crystal	theory	remark	result
TiSi₂(010) (Cmcm)/chalcopyrite CuAlTe₂(110) stack	r2SCAN+rVV10	-	shortest interfacial contact distance 2.36 Å; interface dipole (ID) -0.95 eV
rhombohedral YOF(0001)/orthorhombic P(010) heterointerface	r2SCAN+rVV10 with HSE06 band edges	-	valence band offset of YOF with respect to P -2.92 eV; conduction band offset of YOF with respect to P 3.35 eV
rock-salt MgO(100) with an orthorhombic PtGe₂(010) overlayer	r2SCAN+rVV10 with HSE06 band edges	this method failed a lab check: a barrier's change between two metals on one substrate	Schottky barrier to the conduction band 2.61 eV; Schottky barrier to the valence band 4.08 eV
Al₀.₁₈₇₅Ga₀.₈₁₂₅As₀.₄₃₇₅P₀.₅₆₂₅/AlP heterostructure, (001) orientation, at the in-plane lattice constant of GaP₀.₉₃₇₅Sb₀.₀₆₂₅	HSE06 with spin–orbit coupling	-	conduction band offset of AlP with respect to Al₀.₁₈₇₅Ga₀.₈₁₂₅As₀.₄₃₇₅P₀.₅₆₂₅ -0.527 eV; valence band offset of Al₀.₁₈₇₅Ga₀.₈₁₂₅As₀.₄₃₇₅P₀.₅₆₂₅ with respect to AlP 0.804 eV; calculated E_g(Al₀.₁₈₇₅Ga₀.₈₁₂₅As₀.₄₃₇₅P₀.₅₆₂₅) 1.950 eV; calculated E_g(AlP) 2.227 eV